DFT results

Calculations on PtCuPS2 (Cmc2_1, no. 36) with DFT (r2SCAN) yield an a-axis lattice constant of 3.685 Å, a length of lattice vector b of 15.70 Å and a unit cell dimension c of 5.735 Å.